DFT results

[TASK on r2SCAN geometries] AlAs (F-43m) with Mg on 1.56% of the Al sites (3.4×10²⁰ cm⁻³), periodic array of neutral dopants, at the undoped r2SCAN lattice, no spin-orbit coupling (remark: the same calculation in HSE06 missed its lab check): hole optical effective mass = 0.602 m₀, ħω_p = 0.884 eV
[LAK on r2SCAN geometries] indium-doped Si₃Ge (P-4m2) containing 1.9×10²⁰ cm⁻³ of substitutional In_Si (0.521% of that sublattice), ordered alloy, neutral dopants (periodic supercell), site neighbored by 2 Si and 2 Ge, pristine r2SCAN lattice, site symmetry mm2, spin-orbit coupling excluded (remark: the same calculation in HSE06 missed its lab check; another form is close in energy, and other methods may prefer it; the mass is rough, as the band is strongly mixed): hole optical effective mass = 0.374 m₀, ħω_p = 0.833 eV
[TASK on r2SCAN geometries] AlP:C (F-43m, N_C = 7.6×10²⁰ cm⁻³, 3.12% of P sites), regularly spaced neutral dopants, constrained to the pristine r2SCAN cell, no SO coupling (remark: the same calculation in HSE06 missed its lab check): hole optical effective mass = 0.644 m₀, ħω_p = 1.28 eV
[r2SCAN meta-GGA] cubic BN (F-43m) with C/(C+N) = 6.25% (5.3×10²¹ cm⁻³), regularly spaced neutral dopants, constrained to the pristine r2SCAN cell, no SO coupling (remark: the same calculation in HSE06 missed its lab check; the mass is rough, as the band is strongly mixed): hole optical effective mass = 0.786 m₀, ħω_p = 3.05 eV
[HSE06 on r2SCAN geometries] BP (F-43m) with 3.12% of the B atoms replaced by Be (1.3×10²¹ cm⁻³), regularly spaced neutral dopants, constrained to the pristine r2SCAN cell, no SO coupling (remark: this method missed its lab check): hole optical effective mass = 0.419 m₀, ħω_p = 2.10 eV
[LAK on r2SCAN geometries] AlP (F-43m) with Be on 3.12% of the Al sites (7.6×10²⁰ cm⁻³), periodic array of neutral dopants, at the undoped r2SCAN lattice, no spin-orbit coupling (remark: the same calculation in HSE06 missed its lab check): hole optical effective mass = 0.676 m₀, ħω_p = 1.25 eV
[r2SCAN meta-GGA] BAs (F-43m) with Be on 1.56% of the B sites (5.7×10²⁰ cm⁻³), periodic array of neutral dopants, at the undoped r2SCAN lattice, no spin-orbit coupling (remark: the same calculation in HSE06 missed its lab check): hole optical effective mass = 0.335 m₀, ħω_p = 1.53 eV
[LAK on r2SCAN geometries] GaP (F-43m) with 6.25% of the Ga atoms replaced by Cd (1.5×10²¹ cm⁻³), regularly spaced neutral dopants, constrained to the pristine r2SCAN cell, no SO coupling (remark: the same calculation in HSE06 missed its lab check): hole optical effective mass = 0.541 m₀, ħω_p = 1.98 eV